Simulation summary

Calculations on GaAl5SbAs5 [P3m1] (-1.5% biaxial strain in the (0001) plane) with PBEsol yield a softest optical mode frequency at q = 0 (negative if unstable) of 36.18 cm⁻¹. With AM05, we obtain for ScZn3 [P63/mmc, No. 194] (in the TiZn3 lattice) a density of states N(E) averaged over approximately E_F ± 0.2 eV of 0.486 states/eV per atom.